Computed values

r2SCAN gives PtHgTeO6 (space group P-31c, trigonal) a me* in the ab plane of 0.33 m_0 and an effective mass of electrons along the crystallographic c axis of 0.29 m_0.